Crystal & Space group & Method & Remark & Enthalpy of mixing ΔH_mix from the P-3m1 end members Sr3ZnTa2O9 and Sr3ZnNb2O9 [meV atom⁻¹] \\
\hline
Sr3ZnTaNbO9 & P3m1, No. 156 & HSE06 & doubtful: the cell and its end members may not have kept one structure & -0.312 \\